Simulation summary

Calculations on LiIn₃Sb₂Te₂ (P4̄m2) with HLE17 yield a hole mass (harmonic mean over directions) of 0.164 m_e.